Computed values

Mo3Si (Pm-3n), argon trapped by the molybdenum vacancy, Ar coordinated by 10 Mo and 4 Si; PBEsol on rescaled r2SCAN geometries (remark: not checked against measurements; the small cell strains the interstitial, raising its energy); interstitial Ar–vacancy binding energy without zero-point correction (positive = attractive) 6.89 eV; Ar–vacancy binding energy (relative to interstitial Ar, positive for attraction, with r2SCAN ZPE correction) 6.91 eV
VAl3 (I4/mmm), D022 structure, [001] tensile loading, all other stress components relaxed to zero; r2SCAN (remark: run without spin, though a magnetic state lies lower at the highest stress); E_strain at tensile strain ε = 15% 214.4 meV per atom
α-cristobalite SiO2(101) slab with 4.9 single Si–OH groups per square nanometer of surface, reaction O-Si(OEt)3* + N2H4 → O-Si(OEt)2(NHNH2)* + EtOH (co-reactant's ligand exchange; following O-H* + Si(OEt)4 → O-Si(OEt)3* + EtOH; the grafted Si is bonded to one O of the surface), slab area 1.63 nm² per cell; r2SCAN+rVV10; saddle-point distance R(Si···N) of the bond formed in the reaction 1.85 Å; H-O distance at the transition state (a bond that the reaction forms, shorter of two) 1.04 Å; H-O distance at the transition state (a bond that the reaction forms, longer of two) 1.33 Å; TS bond length of the scissile N-H bond 1.19 Å; TS bond length of the scissile O-H bond 1.48 Å; TS bond length of the scissile Si-O bond 2.12 Å
CH2OH on Mo(321) with 3.6 preadsorbed N(CH3)2 per nm², cell cross-section 1.11 nm^2; rev-vdW-DF2; shortest C–Mo bond length between adsorbate and surface 2.28 Å; shortest O–Mo bond length between adsorbate and surface 2.25 Å; length of the C–H bond in the adsorbed state 1.10 Å; length of the C–O bond in the adsorbed state 1.46 Å; length of the O–H bond in the adsorbed state 1.00 Å
amorphous organosilicate dielectric (SiCOH) containing one -CH3 group per silicon atom (simulated as Si22C22O33H66), reaction Si-O + CH3OH → Si-OCH3 + H-O of one molecule with one Si-O bond, one bond selected for low E_product, r = 1.63 Å, θ(Si–O–Si) = 128°, nearest neighbors of attacked Si: 4 O, of leaving O: 2 Si; transition-state theory on r2SCAN+rVV10 (remark: not checked against measurements; the glass is a bond-switching model; no tunnelling or back reaction); common logarithm of the preexponential factor A in s⁻¹ (T = 900 °C, zero-point contribution included) 12.6
an extra Ag atom in amorphous AlN, charge 0, mean over cells; DD-PBE0 on r2SCAN geometries (remark: not checked against measurements; a learned potential made the glass; charge or spin leaves the guest in some cells; may be too low, as a lower state was found; a lower path may be missing); overall barrier to travel 10 Å from the most stable position 2.83 eV
Al,V co-doped antipolar orthorhombic Pbca HfO2 with 3.12% Al and 3.12% V on the cation sites, zero pressure, one Hf30AlVO64 SQS; r2SCAN+rVV10; volume per cation 32.48 Å3
a-InGaZnO (In:Ga:Zn = 5:1:6), Ga atom (bonded to 4 O; 3.92 Å from the defect) at an O vacancy (charge 0; the missing O was bonded to 4 Zn; nearest metals Zn at 1.6 Å, Zn at 1.6 Å, Zn at 1.7 Å, Zn at 2.1 Å and Ga at 3.5 Å); r2SCAN (remark: not checked against measurements; a learned potential made the glass; with the core hole its sign may differ); initial-state Ga 1s core-level binding energy shift relative to the Ga average in the defect-free film 0.36 eV; defect-induced initial-state shift in the Ga 1s binding energy of the same atom -0.04 eV